Calculated properties

With ωB97M-V/SMD//B3LYP-D4 with no outer waters, we obtain for [In(C6H4NO2)(H2O)4]²⁺(aq) (octahedral, singlet, ligand bound by 1 carboxyl O and 1 ring N; ligand, in any protonation state: picolinate) a ligand carboxyl O–In Wiberg bond order of 0.38, an In–ligand Wiberg bond order (ring N donor) of 0.38, a lowest In–OH2 Wiberg bond index of 0.30 and a max. WBI(In–OH2) of 0.32.